gallium aluminum phosphide (Ga5AlP6) (Cm), +1% biaxial strain in the (001) plane; DFT (PBEsol); longest Ga–neighbour distance in the first coordination sphere: 2.373 Å; (001) out-of-plane strain: -0.471 %